First-principles data

[r2SCAN+U] Cr2RaO6 (Cmcm) (remark: the magnetic order is undecided): maximum local magnetic moment = 0.85 μ_B, μ0M = 0.17 T, energy by which FM order is favored over the best competing order = 0.0 meV per magnetic atom
[r2SCAN+rVV10] MnIrO4 (I41md): maximum local magnetic moment = 2.42 μ_B, μ0M = 0.00 T, energy by which FM order is favored over the best competing order = -32 meV per magnetic atom